When tetragonal AsCu$_{3}$Te$_{4}$ (space group #121) is calculated with r2SCAN+rVV10, the magnetization M is 0.0 μ_B/atom.

When rhombohedral Li$_{2}$O$_{6}$PbTe (space group #148) is calculated with r2SCAN+rVV10, the magnetization M is 0.0 μ_B/atom.

When tetragonal CaO$_{4}$SrTi (space group #129) is calculated with DFT-r2SCAN, the magnetization M is 0.0 μ_B/atom.

We ran DFT-r2SCAN on orthorhombic CuLiN$_{4}$P$_{2}$ (space group #20) and found that its magnetization M is 0.0 μ_B/atom.

We ran optB86b-vdW on TaTe2I2 (space group C2/m) and found that its magnetization M is 0.0 μ_B/atom.

When orthorhombic GeNa$_{2}$O$_{3}$ (space group #36) is calculated with DFT-PBEsol, the magnetization M is 0.0 μ_B/atom.

We ran r2SCAN+rVV10 on monoclinic GeLaNO$_{2}$ (space group #15) and found that its magnetization M is 0.0 μ_B/atom.

We ran r2SCAN+rVV10 on tetragonal Au$_{2}$K$_{2}$Te$_{4}$Ti (space group #132) and found that its magnetization M is 0.0 μ_B/atom.

When Al2V4O13 (space group P-1) is calculated with DFT-r2SCAN, the magnetization M is 0.0 μ_B/atom.

When orthorhombic BrNZn$_{2}$ (space group #62) is calculated with DFT-HSE06, the magnetization M is 0.0 μ_B/atom.

We ran r2SCAN+rVV10 on Cs2NdDySe2S2 (space group Pm) (remark: 4f moments left out) and found that its magnetization M is 0.0 μ_B/atom.

We ran r2SCAN+rVV10 on cubic BiMgPt (space group #216) and found that its magnetization M is 0.0 μ_B/atom.

When orthorhombic GaPSZn (space group #31) is calculated with DFT-HSE06, the magnetization M is 0.0 μ_B/atom.

We ran DFT-r2SCAN on tetragonal Ni$_{2}$Sn$_{5}$ (space group #129) and found that its magnetization M is 0.0 μ_B/atom.

When tetragonal Ba$_{2}$Cu$_{3}$O$_{6}$Y is calculated with DFT-r2SCAN, the magnetization M is 0.0 μ_B/atom.

When trigonal Ir$_{2}$P$_{2}$Sr (space group #154) is calculated with r2SCAN+rVV10, the magnetization M is 0.0 μ_B/atom.

When rhombohedral I$_{6}$SbY (space group #146) is calculated with r2SCAN+rVV10, the magnetization M is 0.0 μ_B/atom.

We ran DFT-r2SCAN on tetragonal Al$_{2}$Mg$_{2}$Ni$_{3}$ (space group #139) and found that its magnetization M is 0.0 μ_B/atom.

We ran r2SCAN+rVV10 on Sr2YS3 (space group P-3m1) and found that its magnetization M is 0.0 μ_B/atom.

When Zr5O4 (space group I4/m) is calculated with DFT-r2SCAN, the magnetization M is 0.0 μ_B/atom.

When CuBeAlO4 (space group Pnma) is calculated with r2SCAN+U, the magnetization M is 0.0 μ_B/atom.

We ran DFT-r2SCAN on orthorhombic BaCeO$_{5}$ (space group #47) and found that its magnetization M is 0.0 μ_B/atom.

We ran r2SCAN+rVV10 on cubic BaPb$_{3}$S$_{4}$ (space group #221) and found that its magnetization M is 0.0 μ_B/atom.

We ran DFT-r2SCAN on trigonal C$_{2}$Sr (space group #152) and found that its magnetization M is 0.0 μ_B/atom.